{"compound": "beta-ZrSi", "space_group": "Cmcm", "method": "r2SCAN with spin–orbit coupling", "remark": "not checked against measurements", "resistivity–mean free path product for transport along a, constant-λ approximation [×10⁻¹⁶ Ω m²]": 26.5, "product of bulk resistivity and electron mean free path for current along b, with constant mean free path [×10⁻¹⁶ Ω m²]": 24.0, "resistivity–mean free path product for transport along c, constant-λ approximation [×10⁻¹⁶ Ω m²]": 21.1, "ρλ averaged over directions at constant λ [×10⁻¹⁶ Ω m²]": 23.7}
{"compound": "amorphous In-Ga oxide (In:Ga = 3:1)", "system": "O atom (bonded to 4 In; 2.64 Å from the defect) at an O vacancy holding two H (charge +2; as one H on metal and a hydroxyl; the missing O was bonded to 3 In; nearest metals In at 1.8 Å, In at 2.2 Å, In at 2.3 Å, In at 3.7 Å and In at 3.7 Å)", "method": "HSE06 on r2SCAN geometries", "remark": "such values missed their lab check; a learned potential made the glass", "¹⁷O QCC (C_Q) [MHz]": 2.39}
{"compound": "TaRhP", "space_group": "Pnma", "system": "axes b < a < c", "method": "r²SCAN", "lattice parameter a [angstrom]": 6.310, "lattice parameter b [angstrom]": 3.735, "unit cell dimension c [angstrom]": 7.164}
{"compound": "reaction Al(iPr-amd)Cl* → AlCl* + iPr-amd* on Al/Co-terminated CoAl(110)", "system": "iPr-amd: N,N'-diisopropylacetamidinate", "method": "harmonic transition-state theory on optB88-vdW//rev-vdW-DF2", "remark": "the same calculation in rev-vdW-DF2 missed its lab check on barriers; the program warned about an electronic state", "decadic logarithm of the forward rate coefficient in s⁻¹ at 200 °C": 2.9, "decadic logarithm of the forward rate coefficient in s⁻¹ at 300 °C": 4.3, "decadic logarithm of the forward rate coefficient in s⁻¹ at 400 °C": 5.3}
{"compound": "single gas-phase pair of neutral Rb and Sn atoms", "system": "lowest-energy electronic solution found, interaction potential in units of the bare nucleus–nucleus Coulomb energy", "method": "scalar-relativistic r2SCAN", "remark": "not checked against measurements", "Coulomb screening function at an internuclear distance of 1.3 Å": 0.00348, "Coulomb screening function at an internuclear distance of 1.4 Å": 0.00261, "Coulomb screening function at an internuclear distance of 1.5 Å": 0.00196, "Coulomb screening function at an internuclear distance of 1.6 Å": 0.00147, "Coulomb screening function at an internuclear distance of 1.8 Å": 0.000818, "Coulomb screening function at an internuclear distance of 2 Å": 0.000450}
{"compound": "nitrogen substituting for oxygen in amorphous indium gallium zinc oxide (In:Ga:Zn = 3:1:1)", "system": "O site coordinated by one Ga (1.86 Å), one Zn (2.06 Å) and two In (2.34, 2.48 Å) in the pristine host", "method": "r²SCAN", "remark": "a learned potential made the glass; not checked against measurements, and a related check on crystals missed; one site in one model", "(-/+) charge transition level above the VBM [eV]": 1.08}
{"compound": "amorphous SiO2 with 4.1 OH per nm²", "system": "inhibitor layer of (diethylamino)trimethylsilane (bound by SiMe3(NEt2) + H* → SiC3H9* + C4H11N), 1.45 nm² cell", "method": "r2SCAN+rVV10", "remark": "this method missed its lab check on layers' densities and losses; one patch of a glass that a learned potential made; the slab has a lower form", "saturation density of molecules, until sites are exhausted or further molecules bind over 0.5 eV more weakly than the first [molecules per nm²]": 2.8}
{"compound": "ScF3(100) at its fivefold site", "system": "reaction Sc(HCOO)3* → Sc vacancy + Sc(HCOO)3(g) at a top Sc atom (originally bonded to 5 F), 1.62 nm² cell", "method": "r2SCAN+rVV10", "remark": "not checked against measurements; a state may be metastable; the vacancy's form may be peculiar to r2SCAN+rVV10", "energy cost of releasing the etch product from the surface into the gas phase [eV]": 5.85}